Simulation summary

- Ga$_{2}$InScO$_{6}$ (space group R3), R3 order with 46% unlike pairs: MACE-MPA-0 (machine-learned potential) E$_{rel}$ (reference: R3 ordering, 54% unlike pairs) 9.618 meV/atom